compound	space group	case	functional	remark	result
diamond cubic Si	Fd-3m, cubic	C_i–Ge_Si center, charge -1, spin 1/2, about Cs symmetry, nucleus: Si with 1 C at 1.76 Å and 2 Si at 2.28 Å, with the most spin	r²SCAN on HSE06 geometries	-	net spin on the atom (in its Voronoi cell) 0.380 electrons
Ta/1H-MoS2 monolayer with one upper-face S monovacancy (one Ta atom, no substrate)	-	at the transition state for passing through	r²SCAN+rVV10	-	deformation energy of the sheet 7.64 eV
antipolar Pbca polymorph of ZrO2 co-substituted with yttrium (6.25% of metal sites) and titanium (3.12% of metal sites) and compensated by oxygen vacancies (1.56% of oxygen sites)	-	stress-free, one quasi-random Zr29Y2TiO63 cell	r2SCAN meta-GGA	not checked against measurements	energy relative to the polar Pca21 phase -9.1 meV per formula unit
β-Si3N4(0001) with 6.0 NH2 and 6.0 NH per nm²	-	reaction Hf-N-H* + Ti(NMe2)4 → Hf-N-Ti(NMe2)3* + HNMe2 (next cycle's ligand exchange; following N-H* + HfCl4 → N-HfCl3* + HCl and then N-HfCl3* + NH3 → N-HfCl2(NH2)* + HCl and then N-HfCl2(NH2)* + NH3 → N-HfCl(NH2)2* + HCl and then N-HfCl(NH2)2* + NH3 → N-Hf(NH2)3* + HCl; the grafted Hf is bonded to one N and two NH2 of the surface), 1.50 nm² cell	transition-state theory on ωB97M-V//r²SCAN+rVV10	r2SCAN+rVV10 missed its lab check on barriers	log10 of the rate constant of crossing the barrier in s⁻¹ (from the adsorbed state, 100 °C) 1.4; log10 of the rate constant of crossing the barrier in s⁻¹ (from the adsorbed state, 200 °C) 3.5; log10 of the rate constant of crossing the barrier in s⁻¹ (from the adsorbed state, 300 °C) 4.9; log10 of the rate constant of crossing the barrier in s⁻¹ (from the adsorbed state, 400 °C) 5.9
CuPd	Pm-3m, cubic	[001](110) slip	RPBE on r²SCAN geometries	not checked against measurements; the true top may lie between two points	unstable stacking fault energy (also relaxed sideways) 375 mJ/m²
short-circuited TiN(111)/Pca2_1-Hf0.5Zr0.5O2(001)/TiN(111) heterostructure with each electrode terminated by its Ti plane	-	8 cation planes thick, ordered alloy, at -2% biaxial strain, rock-salt TiN strained to fit the film, abrupt single-domain model, polarization counted from cubic fluorite	PBEsol with a finer k-mesh on r²SCAN+rVV10 geometries	the same calculation in r2SCAN+rVV10 missed its lab check; includes any change in the interface's bonding	change in the electron barrier on polarization switching (pointing away from the electrode minus toward it) 0.33 eV
Y_Al at the 180° domain wall parallel to (10-10) in hexagonal wurtzite AlN	-	the zigzag inversion boundary IDB*, at +4% biaxial strain across the polar axis, charge 0, one defect per 94 Å² of wall, wall moving held flat	r²SCAN on r²SCAN+rVV10 geometries	not checked against measurements	barrier for the wall to step through the defect (easier direction) 2.019 eV; barrier for the wall to step through the defect (harder direction) 2.237 eV; highest overall climb for the wall to pass the defect (easier direction) 2.228 eV; highest overall climb for the wall to pass the defect (harder direction) 2.237 eV; barrier for the same area of wall without the defect 2.039 eV
NH3 on the (101) surface of α-cristobalite SiO2 carrying 4.9 Si–CH3 groups per nm²	-	coverage 0.61 per nm², intact	RPA+rSE@PBEsol//r²SCAN+rVV10	not checked against measurements	adsorption energy (negative if bound) -0.26 eV
gaseous SiH3(iPr-amd)	-	name: (N,N'-diisopropylacetamidinato)silane	ωB97X-D3(BJ)	-	zero-point energy 7.422 eV
BaCu2As2	I4/mmm, tetragonal	r2SCAN structure	DFT (PBEsol)	-	mean Fermi velocity 5.67 ×10⁵ m/s
an isolated pair of neutral Tc and Pb atoms	-	lowest electronic state found, the interaction energy over the bare nuclei's repulsion	scalar-relativistic r²SCAN	not checked against measurements	screening function (0.4 Å apart) 0.0629; screening function (0.45 Å apart) 0.0494; screening function (0.5 Å apart) 0.0394; screening function (0.6 Å apart) 0.0262; screening function (0.7 Å apart) 0.0178; screening function (0.8 Å apart) 0.0120
AlSb	F-43m, cubic	Fe_i, with the pure elements as reservoirs	rev-vdW-DF2 with HSE06 band edges	a lower state may be missing; not checked against measurements	formation energy with Fermi level in mid gap 2.17 eV; most stable charge with Fermi level in mid gap 0.00 e
amorphous Al2O3 with 7.2 OH per nm²	-	S atom (in CH3O3S; bonded to 3 O and C) of reacted MeSO3H (split into CH3O3S (on Al) and H (on O)), coverage 0.90 per nm²	r²SCAN ΔSCF on r²SCAN+rVV10 geometries	not checked against measurements; one small patch, and a learned potential made the glass; the surface is metastable, as it has a lower form; other products may be lower	core-level S 2p3/2 binding-energy shift (relative to S bonded to 3 O and C in gaseous MeSO3H) -0.88 eV; initial-state part of the S 2p3/2 shift (relative to S bonded to 3 O and C in gaseous MeSO3H) 0.16 eV; final-state (screening) part of the S 2p3/2 shift (relative to S bonded to 3 O and C in gaseous MeSO3H) -1.04 eV
freestanding (101)-oriented ZrO2 thin film 12 cation layers thick, cut from the ferroelectric orthorhombic Pca2_1 phase	-	polar axis c, with 3 H2O taken up on each face and 1 × (H⁺ taken off on the positive face and H⁺ added on the negative face) per 37 Å² cell	r²SCAN+rVV10	not checked against measurements	mean bond length of O bound to 3 cations (at the polarization's negative face) 2.12 Å; mean Bader charge of O bound to 3 cations (at the polarization's negative face) -1.31 e; mean bond length of OH bound to 1 cation (at the polarization's negative face) 2.15 Å; mean Bader charge of OH bound to 1 cation (at the polarization's negative face) -0.70 e; mean bond length of OH bound to 2 cations (at the polarization's negative face) 2.24 Å; mean Bader charge of OH bound to 2 cations (at the polarization's negative face) -0.71 e
w-AlN	-	N_Al, charge -2, spin 1, about Cs symmetry, nucleus: Al with 4 N at 1.88 to 1.90 Å, 5.41 Å from the atom with the most spin, mean of 2 alike	DD-PBE0 on HSE06 geometries	-	net spin on the atom (in its Voronoi cell) 0.002 electrons
gaseous Al(CH3NCH2)(N(CH3)2)2	-	-	ωB97M-V//ωB97X-D3(BJ)	-	ground-state spin multiplicity 2